clean (0001) surface of ruthenium, surface Ru atom (bonded to 9 Ru, and to C and Ru of the adsorbate; 0.1 Å below the adsorbate-free surface's top heavy atom) beside reacted tricarbonyl(2,3-dimethylbutadiene)ruthenium (split into C8H10O2Ru (on Ru) and CO (on Ru)), coverage 0.99 per nm²
functional: r²SCAN ΔSCF on r²SCAN+rVV10 geometries
remark: its lab check passed, but had no case like this; other products may be lower
Ru 3d5/2 XPS peak position on a Fermi-referenced binding-energy scale calibrated with one measured line: 279.69 eV
ΔBE(Ru 3d5/2) vs. the substrate peak: -0.30 eV
Ru 3d5/2 CLS in the initial-state approximation, relative to the substrate peak: -0.32 eV
final-state term of ΔE_B(Ru 3d5/2) relative to the substrate peak: 0.02 eV

bare RuAl(110) surface, surface Ru atom (bonded to 6 Al and 4 Ru, and to O of the adsorbate; 0.1 Å above the adsorbate-free surface's top heavy atom) beside intact adsorbed MeOH, coverage 1.00 per nm²
functional: r²SCAN ΔSCF on r²SCAN+rVV10 geometries
remark: its lab check passed, but had no case like this; its calibration, in a metal, may not carry over
Ru 3d5/2 XPS peak position on a Fermi-referenced binding-energy scale calibrated with one measured line: 278.81 eV